Simulation summary

| compound | symmetry | system | functional | remark | result |
|---|---|---|---|---|---|
| CaCu5-type NdPt5 | - | - | r2SCAN | 4f moments left out | magnetic moment 0.00 μB per atom |
| trigonal titanium boride (Ti16B) | #164 | NSP calculation | r2SCAN | - | density 4.49 g cm⁻³; energy of cohesion 4.78 eV per atom; DOS(EF) 0.617 per eV per atom |
| Ca2Zn5Ge3 | Ibam | - | r2SCAN+rVV10 | - | magnetic moment 0.00 μB per atom |
| hexagonal Ta-Ni-Ga compound Ta2NiGa3 | #194 | - | r2SCAN | - | shear modulus μ 114 GPa; modulus of elasticity in tension 285 GPa |